First-principles data

InGaZnO4 in the amorphous state, O atom (bonded to 2 In, 1 Ga and 1 Zn; 3.68 Å from the defect) at interstitial H (charge -1; as H on metal; nearest metals Zn at 1.7 Å, Zn at 1.7 Å, Zn at 2.6 Å, Zn at 2.8 Å and Zn at 3.3 Å)
functional: r2SCAN meta-GGA
remark: such values missed their lab check; a learned potential made the glass; usually not the lowest form at this charge; includes a lasting rearrangement of the glass
¹⁷O quadrupole coupling constant (C_Q): -1.75 MHz
η (EFG): 0.83